Computed values

| formula | system | theory | remark | result |
|---|---|---|---|---|
| O2 adsorbed on the Ru(0001) surface precovered with 9.8 × 10^14 O atoms/cm² | in-plane cell area 1.02 nm² | rev-vdW-DF2 | - | sum of net atomic Bader charges over the adsorbate -0.77 e; adsorbate-induced work function change 0.23 eV; highest-frequency harmonic mode of the adsorbate 700 cm-1 |
| SiH adsorbed on the Mo(110) surface precovered with 10.7 × 10^14 O atoms/cm² | in-plane cell area 1.12 nm² | rev-vdW-DF2 | the layer has a lower arrangement that the search missed | sum of net atomic Bader charges over the adsorbate -0.11 e; adsorbate-induced work function change 0.06 eV; highest-frequency harmonic mode of the adsorbate 2120 cm-1 |
| NH2 on a-SiO2 with 4.1 F per nm² | coverage 0.69 × 10¹⁴ cm⁻², molecular state | r2SCAN+rVV10 | one small patch, and a learned potential made the glass; the surface is metastable, as it has a lower form | adsorbate charge state from Bader charge analysis (net charge, electron gain negative) 0.00 e; vacuum level shift ΔE_vac due to adsorption -0.72 eV; absolute value of the Hirshfeld magnetic moment on the adsorbate 0.89 Bohr magnetons |